First-principles data

PBEsol predicts that LiBrF2 (R-3m) (remark: doubtful: the cell is unstable against strain in DFT) has an elastic constant C11 of 39.80 GPa, an elastic constant C12 of 31.47 GPa, an elastic constant C13 of 20.79 GPa, an elastic constant C33 of 121.6 GPa and an elastic constant C44 of -28.55 GPa. PBEsol predicts that PbLaS2F (P4/nmm) (remark: doubtful: the cell is unstable against strain in DFT) has an elastic constant C11 of 104.5 GPa, an elastic constant C12 of 46.30 GPa, an elastic constant C13 of 41.86 GPa, an elastic constant C33 of 80.28 GPa and an elastic constant C44 of -14.61 GPa.